Calculated properties

HSE06 predicts that Ir2(SO4)3 (space group R-3) has a theoretical band gap of 3.94 eV.
r2SCAN gives AlCu3Ca2 (space group #194) an electrons per atom (filled shells, Cu 3d) of 9.8, a band centre from the Fermi level (filled shells, Cu 3d) of -3.00 eV, an electrons per atom (filled shells, Al 3p) of 3.3 and a band centre from the Fermi level (filled shells, Al 3p) of -2.16 eV.
r2SCAN predicts that Ni4TbAs2 (space group #136) has a reflectance (450 nm) of 43 %, a reflectance (550 nm) of 47 %, a reflectance (633 nm) of 53 % and a reflectance (650 nm) of 53 %.
r2SCAN gives Sr4Ru6O18F (space group I23) an electrons per atom (filled shells, Ru 4d) of 5.7, a band centre from the Fermi level (filled shells, Ru 4d) of -4.84 eV, an electrons per atom (filled shells, O 2p) of 4.9, a band centre from the Fermi level (filled shells, O 2p) of -3.98 eV, an electrons per atom (filled shells, F 2p) of 5.8 and a band centre from the Fermi level (filled shells, F 2p) of -4.23 eV.
r²SCAN+U predicts that VO2(B) (space group #12) has a unscreened plasma energy of free electrons of 1.42 eV, a least unscreened plasma energy over polarisations of 0.24 eV, a lowest plasmon of 10.81 eV, an interband onset of 0.31 eV, a sunlight absorbed by an opaque piece of 77 % and a daylight through a 10 nm film of 73 %.
r2SCAN predicts that NiCoLaH6 (space group #187) has a theoretical band gap of 0.00 eV.
r²SCAN+rVV10 gives C8H6CuN3 (space group #14) an electron mass (at 22° from [101]) of 2.4 m_e, an electron mass (along b) of 2.4 m_e and an electron mass (at 14° from [10−1]) of 9.6 m_e.
r²SCAN+U predicts that Cu3(PO4)2·H2O (space group #15) has a Curie Weiss temperature of -28 K.
r²SCAN+U gives PuAgO4 (space group #12) a resistivity times mean free path along worst axis of 229 ×10⁻¹⁶ Ω m².
r2SCAN gives HfZrZnAl (space group I-4m2) a shear modulus of 43.4 GPa, a Young's modulus of 115 GPa, a Poisson ratio of 0.33, a density of 8.13 g/cm³, a hydrostatic bulk modulus of 112 GPa and a universal anisotropy index of 3.9.
r2SCAN predicts that Ni2HfSc (space group #225) has a wavelength (dip in reflectance) of 650 nm and a reflectance (dip in reflectance) of 35 %.
r2SCAN gives IrMg2Sr (space group #63) a states at the Fermi level of 0.48 per eV per atom.
r2SCAN predicts that MnAg4Sb2S6 (space group #14) has an electron density of states mass of 2.0 m_e, an effective density of conduction states at 300 K of 6.8e+19 per cm³, a distance to the next conduction band of its spin of 0.09 eV, a hole mass of 2.3 m_e, a hole density of states mass of 3.9 m_e and an effective density of valence states at 300 K of 1.9e+20 per cm³.
r2SCAN gives Zn3Co8Hf (space group #156) a volume of 12.5 Å³ per atom.
r2SCAN predicts that Ir2YCaGe4 (space group #71) has a volume of 18.9 Å³ per atom.
r²SCAN shifted to the HSE06 gap predicts that β-Zn3P2O8 has a refractive index at long wavelengths of 1.67, an electronic permittivity of 2.81, a refractive index at 589 nm of 1.69, a birefringence at long wavelengths of 0.023, a birefringence at 589 nm of 0.024 and a Abbe number of 68.